A surface Ni atom (bonded to 4 Si, and to Mo of the adsorbate; 0.1 Å above the adsorbate-free surface's top heavy atom) beside reacted Mo(CO)6 (split into C5MoO5 (on Ni and Si) and CO (on Ni)) on clean NiSi(010) (Pnma setting, b the shortest axis) (coverage 0.89 × 10¹⁴ cm⁻²) was studied in r²SCAN ΔSCF on r²SCAN+rVV10 geometries (remark: its lab check passed, but had no case like this; the thin slab distorts; the surface is metastable, as it has a lower form; other products may be lower), where its Ni 2p3/2 core-level shift with respect to the substrate line equals -0.80 eV, its Ni 2p3/2 CLS in the initial-state approximation, relative to the substrate peak equals -0.81 eV and its final-state component of the Ni 2p3/2 CLS (referenced to the substrate line) equals 0.01 eV.